First-principles data

We ran PBEsol on Hf2N2S(11-20) surface (P63/mmc) (3.6-Å-thick slab) and found that its electron affinity is 4.44 eV.

We ran r2SCAN on intermetallic RuCo5(100) surface (C2/m) (6.1-Å-thick slab) (remark: doubtful: it includes the strain energy of another functional's geometry) and found that its surface energy is 2.47 J/m².